PbO in #39 | DFT (r2SCAN) | Kurtz–Perry effective second-harmonic generation coefficient d_KP 8.14 pm/V | largest nonlinear optical coefficient d with fundamental and second harmonic polarised in the same direction 12.0 pm/V | Miller coefficient 0.043 pm/V